First-principles data

Compound, Symmetry, System, Theory, Remark, Result
CoSeS, P213, -, PBEsol+DMFT, -, largest screened d-shell local moment in the paramagnetic phase 0.524 μB; instantaneous d-shell moment (maximum over sites) 1.444 μB; quasi-particle mass in units of the bare band mass 1.868
Al4CuPdCa2(010) surface, Amm2, 4.2 Å film, DFT-PBEsol, doubtful, DOS within ~0.2 eV of EF 0.625 states/eV per atom
K2ZnBr4, P21/m, "neutral Zn vacancy, 28-atom cell, from the pure elements", DFT-PBEsol, -, defect formation enthalpy ΔHf 4.14 eV
Ga2Mg5Ba(010) surface, Immm, 12.2 Å film, DFT-HSE06, -, theoretical energy gap 0.00 eV
L21 InAu2Gd(110) surface, -, 4.9 Å film, DFT-r2SCAN, doubtful, spin polarization near the Fermi level -4.31 %
MoWTi2Se8, Imm2, "Cl dopant on a Se site (site 3 of 4), 1 in 16", HSE06+D3(BJ), -, DOS within ~0.4 eV of EF 0.249 states/eV per atom
SrHOBr(11-20) surface, P63mc, 8.3 Å film, DFT-r2SCAN, -, surface energy γ 0.44 J m-2
InAlI4, P21/m, -, DFT-r2SCAN, -, theoretical largest Eg near the Fermi energy 3.060 eV; theoretical gap between the highest occupied and lowest unoccupied levels 3.060 eV
monoclinic Pt3Si, -, -, DFT-PBEsol, -, DOS within ~0.4 eV of EF 0.335 states/eV per atom
perovskite PbCaO3(100) surface, -, 5.9 Å film, DFT (LDA), -, conduction band minimum below the vacuum level 4.80 eV
CuPt2Hf, -, "thin (100)-oriented layer, about 8 Å thick ({110} on the underlying tetragonal axes), with Zn for the outermost Cu", DFT-HSE06, -, E_vac − EF 4.51 eV
CrCo2Ge, Cmmm, -, DFT-PBEsol, -, cell parameter a 5.553 Å; lattice constant b 5.556 Å; lattice constant c 2.969 Å; theoretical density 8.790 g/cm³; average nearest-neighbor distance 2.462 Å; avg. distance from Cr to its 14 NNs 2.625 Å
CaLa2CoBi, P2/m, "Ba substituting for La, 1 in 12", r2SCAN+SOC, -, DOS within ~0.4 eV of EF 0.535 states/eV per atom
Ga2Ir2La(100) surface, P4/nmm, 8.5 Å film, DFT-PBEsol, -, DOS within ~0.2 eV of EF 0.519 states/eV per atom
WMo3, Pm-3n, "neutral Mo vacancy, 32-atom cell, W-rich", r2SCAN+SOC, doubtful: it includes the strain energy of another functional's geometry, defect formation enthalpy ΔHf 3.76 eV
Ga3RhSc4(110) surface, P4/mmm, 4.7 Å film, HSEsol, -, theoretical energy gap 0.00 eV